Calculated properties

MnFe₂Si (space group No. 225) was studied in r²SCAN+rVV10, where its energy required to separate the solid into free neutral atoms equals 4.74 eV per atom.
In experiments on HgF2 (Fm-3m), the cohesive energy is 2.25 eV per atom (heats of formation). HgF₂ (space group No. 225) (on the r2SCAN structure) was studied in RPA, where its energy required to separate the solid into free neutral atoms equals 2.13 eV per atom.
wolframite-type MgWO4 (space group P2/c) was studied in r²SCAN, where its energy required to separate the solid into free neutral atoms equals 6.15 eV per atom.
Within r²SCAN+rVV10, CoSb₃ skutterudite is found to have an energy required to separate the solid into free neutral atoms of 3.50 eV per atom.
Within r²SCAN, Fe₂GeO₄ (space group No. 227) is found to have an energy required to separate the solid into free neutral atoms of 5.03 eV per atom.
cubic TiCaO₃ (on the r2SCAN structure) was studied in diffusion Monte Carlo, where its energy required to separate the solid into free neutral atoms equals 6.22 eV per atom.
Ta5Ge3 (space group I4/mcm) was studied in r²SCAN, where its energy required to separate the solid into free neutral atoms equals 6.85 eV per atom.
Within r²SCAN+rVV10, lacunar spinel Nb₄GaS₈ is found to have an energy required to separate the solid into free neutral atoms of 5.42 eV per atom.
ZnCaOS (space group No. 186) was studied in r²SCAN, where its energy required to separate the solid into free neutral atoms equals 4.43 eV per atom.
As measured, CsH (Fm-3m) has a cohesive energy of 82 kcal/mol (atomization energy per formula unit). NaCl-type CsH was studied in r²SCAN+rVV10, where its energy required to separate the solid into free neutral atoms equals 1.85 eV per atom.
alpha-SeO₂ (on the r2SCAN+rVV10 structure) was studied in RPA, where its energy required to separate the solid into free neutral atoms equals 3.18 eV per atom.
spinel Cr₂ZnS₄ (space group No. 227) was studied in r²SCAN+rVV10, where its energy required to separate the solid into free neutral atoms equals 4.15 eV per atom.